Computed values

HSE06 predicts that Al substituting for Co in ZrCo4Au (F-43m) (1 in 16) has an energy of substitution of -0.7 eV.
PBEsol gives a P atom occupying a N lattice site (PN) in tetragonal Sr4In2N (I41/amd) (substitution level 1/4) an energy of substitution of 0.5 eV.
r²SCAN+SOC predicts that a La atom occupying a Sr lattice site (LaSr) (9-fold site) in orthorhombic Sr5Ag2In (Fmmm) (substitution level 1/20) (remark: doubtful: it includes the strain energy of another functional's geometry) has an energy of substitution of 0.3 eV.
BEEF-vdW predicts that a Be atom occupying a Zn lattice site (BeZn) in ZnTe (substitution level 1/16) has an energy of substitution of 0.4 eV.